| Crystal | Symmetry | System | Theory | Average volume per atom [Å³/atom] |
|---|---|---|---|---|
| ordered Hg$_{0.5}$Zn$_{0.5}$O | I4$_{1}$/amd, no. 141 | - | SevenNet-l3i5 (machine-learned potential) | 13 |
| WCr10 | C2/m | -0.5% biaxial strain in the (010) plane | PBEsol | 12 |